Within r2SCAN+rVV10, an unsupported 6-cation-layer HfO₂ (001) slab cleaved from the tetragonal P42/nmc phase (indexed on a 3.6 × 3.6 × 5.2 Å cell, with 1 HCl taken up on each face per 25 Å² cell) (remark: not checked against measurements; the film left that phase as it relaxed, and what it became depends on the search) is found to have a mean d(cation–Cl) for 1-coordinate Cl at the surface of 2.44 Å, a mean net atomic charge from Bader analysis for surface chlorine bound to 1 cation of -0.68 e, an average bond length d_avg of surface O coordinated to 2 metal atoms of 1.96 Å, a ⟨q_Bader⟩ of surface O_2c of -1.25 e, an average bond length d_avg of surface O coordinated to 3 metal atoms of 2.04 Å and a ⟨q_Bader⟩ of surface O_3c of -1.28 e.